## ScHfP2(10-10) (R-3m, rhombohedral), film 6.4 angstroms in thickness
HSE06 hybrid DFT results
electron work function: 4.03 eV

## Ti4Ir2Co(10-11) (R-3m, rhombohedral), film 10.9 angstroms in thickness
HSE06 hybrid DFT results
remark: doubtful
electron work function: 3.48 eV

## Ni3GeSi (P-6m2), (11-20) surface, 11.4 Å film
mBEEF results
electron work function: 5.02 eV

## Mn2Ge, (10-10) film, about 14 Å thick, with Fe for the outermost Mn
HSEsol results
remark: doubtful
electron work function: 4.59 eV

## UCu2Si2 (I4/mmm), (100) surface, 3.9 Å film
DFT-LDA results
electron work function: 4.25 eV

## MnRhTe, film with its surfaces parallel to the (110) planes, film thickness ~11 Å, plane indexed on the ordered lattice, Cd replacing the outermost Mn atoms
vdW-DF2 results
electron work function: 4.69 eV

## HfPdAu2(001) (Pmmn, orthorhombic), film 20.0 angstroms in thickness
BLYP results
electron work function: 4.29 eV

## CrRuIrGa, (110) film, about 10 Å thick, with V for the outermost Cr
r2SCAN meta-GGA results
electron work function: 4.90 eV